Computed values

Task: estimate the transition-state theory on ωB97M-V//r2SCAN+rVV10 result for bis(cyclopentadienyl)ruthenium adsorbed on a full inhibitor layer of trimethoxy(propyl)silane (bound by Si(nPr)(OMe)3 + H* → SiC5H13O2* + CH4O; 2.8 per nm²), less one molecule per cell, on a-SiO<sub>2</sub> slab with 4.1 surface OH per nm² (A = 1.45 nm² per cell) (remark: not checked against measurements; one patch of a glass that a learned potential made; the slab has a lower form; with estimated vibrations).
Answer: Arrhenius activation energy of molecular desorption (250 °C) 0.70 eV, log10 of the rate constant of molecular desorption in s⁻¹ (150 °C) 8.0, log10 of the rate constant of molecular desorption in s⁻¹ (250 °C) 9.6 and log10 of the rate constant of molecular desorption in s⁻¹ (350 °C) 10.7

Task: estimate the DD-r2SCAN result for the complex formed by Zn-site Li and In-site Hf in GaInO<sub>4</sub>Zn [P2/m, #10] (cation-ordered cell, minimum-energy defect configuration for every charge state) (remark: the supercell may bias an open shell's anisotropy; not checked against measurements).
Answer: slope of the formation energy with tensile biaxial strain in the (001) plane (charge +1, Fermi level at the valence band top) 29 meV/% and slope of the formation energy with tensile strain under uniaxial stress along [100] (charge +1, Fermi level at the valence band top) -6 meV/%

Q: What does RPA@PBEsol//r2SCAN+rVV10 give for Mo(CO)6 on clean W(110) (coverage 0.88 × 10¹⁴ cm⁻², molecular state) (remark: not checked against measurements; the RPA's k-mesh may be too coarse; at best metastable, as a reacted form is lower in r2SCAN+rVV10)?
A: The adsorption energy (negative if bound) is -4.21 eV.

Q: What does r2SCAN-D4/SMD//B3LYP-D4 give for the aqueous cleavage of the Si-C bond of Si(CH2SiH3)(OH)2-CH2SiH3 (a cluster model of SiC or SiCO) by water (helped by H2PO4⁻) (3 more waters included explicitly, 1 mol dm⁻³ etchant, proceeds dissociatively) (remark: this method missed its lab check)?
A: The Gibbs energy barrier at 25 °C (largest rise from the reactants or any minimum reached first) is 133.5 kJ/mol and the log10 of the Eyring rate per bond in s⁻¹ (25 °C, 1 mol/L of etchant) is -10.6.

Task: estimate the r2SCAN result for GB diffusion of Te in fcc Ag, Σ9 (221)[1-10] symmetric tilt boundary (remark: this method missed its lab check; may depend on the cell's width).
Answer: activation energy in the easiest direction minus the bulk's -0.63 eV and activation energy in the easiest direction minus the bulk's, plus the segregation energy -0.97 eV

Task: estimate the detailed balance with unit sticking on optB88-vdW//rev-vdW-DF2 result for the MoF<sub>4</sub>/Mo(321) adsorption system (remark: the same calculation in rev-vdW-DF2 missed its lab check on binding energies; some starts fell apart, so it may be short-lived).
Answer: log10 of the desorption rate constant in s⁻¹ (200 °C) -35.8, log10 of the desorption rate constant in s⁻¹ (300 °C) -26.2 and log10 of the desorption rate constant in s⁻¹ (400 °C) -19.5

Task: estimate the r2SCAN ΔSCF on r2SCAN+rVV10 geometries result for an O atom (in H2O, which has no bond to the surface; bonded to 2 H; accepting an H bond from N, donating an H bond to N) of reacted H2O2 (split into H2O (with no bond to the surface) and O (on Si)) on Si(100)-(2×1), with one NH2 and one H on each dimer, and every NH2 on the same side of the row (coverage 0.85 per nm²) (remark: other products may be lower).
Answer: core-level O 1s binding energy (from the vacuum level of the adsorbate-free surface, calibrated to one measured line) 536.52 eV

Task: estimate the transition-state theory on r2SCAN+rVV10 result for the reaction O-H* + HfCl4 → O-HfCl3* + HCl at a full inhibitor layer of acetic acid (bound by AcOH + OH* → C2H3O2* + H2O; 6.7 per nm²), less one molecule per cell, on a-HfO<sub>2</sub> slab with 6.7 surface OH per nm² (in-plane cell area 1.19 nm², pressure of the gas 10 Pa) (remark: not checked against measurements; from a constrained structure, not a true saddle; one patch of a glass that a learned potential made; with estimated vibrations).
Answer: log10 of the net rate per site in s⁻¹, ignoring competing reactions (150 °C) -4.2, log10 of the net rate per site in s⁻¹, ignoring competing reactions (250 °C) -0.9 and log10 of the net rate per site in s⁻¹, ignoring competing reactions (350 °C) 0.4

Q: What does HSE06 give for N-site Ge in β-N<sub>4</sub>Si<sub>3</sub> (N site with Si coordination number 3 and average bond distance 1.73 Å, supercell moment 0 μB for charge +3, 1 μB for charge +2, metastable atomic arrangement for charge +3) (remark: a lower electronic state was found; one charge is never the lowest (negative U); such values missed their lab check)?
A: The relaxation energy (charge +3, from the geometry of charge +2) is 1.30 eV and the relaxation energy (charge +2, from the geometry of charge +3) is 1.76 eV.

Task: estimate the ωB97M-V//PBE0-D3(BJ) result for gaseous Cu(Me-amd) (Me-amd: N,N'-dimethylacetamidinato).
Answer: ground-state spin multiplicity 1

Task: estimate the r2SCAN+rVV10 result for S adsorbed on clean Ru(0001), coverage 5.3 nm⁻² (surface area of 0.76 nm² per cell).
Answer: mean Bader charge (added S bonded to 3 Ru, in an fcc hollow) -0.47 e and mean S-Ru bond length (added S bonded to 3 Ru, in an fcc hollow) 2.321 Å

Task: estimate the DD-RSH-CAM result for Si-site Cu in 3C-CSi (remark: this method missed its lab check on levels).
Answer: emission width at 300 K (hole capture at charge -1) 0.38 eV